DFT results

Task: estimate the r2SCAN+U result for VIrCl6 (space group R-3, #148).
Answer: formation energy -0.99 eV per atom

Q: What does r2SCAN+rVV10 give for Mg5(OH)10·18H2O (space group P1, #1)?
A: The formation energy is -1.30 eV per atom.

Task: estimate the r2SCAN result for Sn5In3Au4 (space group P2_1, #4).
Answer: formation energy -0.13 eV per atom

Q: What does r2SCAN give for CdSc2C (space group P6_3/mmc, #194)?
A: The shear elastic modulus is 40 GPa and the elastic modulus (E) is 103 GPa.

Task: estimate the r2SCAN result for PtLaP (space group P6_3/mmc, #194) (no spin).
Answer: B0 122 GPa

Q: What does PBE give for BaB2O2F4 (space group C2, #5)?
A: The volumetric mass density is 3.30 g cm⁻³, the formation energy ΔEcp relative to the most competing phases is 21 meV/atom and the energy of cohesion is 5.86 eV per atom.

Task: estimate the r2SCAN result for WRaO4 (space group P4/nbm, #125) (no spin).
Answer: calculated minimum direct band gap 4.73 eV

Q: What does r2SCANh give for Li4Cu2Se3 (space group I4/mmm)?
A: The calculated minimum direct band gap is 2.43 eV, the volumetric mass density is 4.27 g cm⁻³ and the formation energy ΔEcp relative to the most competing phases is 29 meV/atom.